| compound | space group | method | shear modulus [GPa] | E [GPa] |
|---|---|---|---|---|
| ZnIn2SiP4 | I-42m | r²SCAN+rVV10 | 43 | 109 |
| Ba26TmO26N | Fm-3m | GGA-PBEsol | 36 | 94 |
| Sc3Ti2Pt3 | P6_3/mcm | r²SCAN | 39 | 106 |
| Na3BN2 | P2_1/c | r²SCAN | 25 | 66 |
| Sc3N2H3 | R-3m | r²SCAN | 131 | 314 |
| BaSrC3 | P-1 | r²SCAN+rVV10 | 27 | 70 |
| Sr3MgGeTe2 | P4/nmm | r²SCAN+rVV10 | 25 | 62 |
| Mn4Co4Ni4GeSi3 | P-43m | r²SCAN | 95 | 244 |
| Sr2Ag5Zn5 | Pmmm | r²SCAN | 27 | 71 |
| Co2NiSn6 | Immm | r²SCAN | 47 | 122 |
| W6OBr3Cl7 | R32 | r²SCAN+rVV10 | 12 | 29 |
| CsScPt3 | P-3m1 | r²SCAN+rVV10 | 14 | 36 |
| Pd5Al4Sn2 | P-3m1 | r²SCAN | 39 | 106 |
| Ge4As2Te | R-3m | r²SCAN+D4 | 43 | 104 |
| LiCd2Al5Te10 | I-4 | r²SCAN+rVV10 | 17 | 43 |
| Sb2O3(SO4)2 | R32 | r²SCAN+rVV10 | 43 | 100 |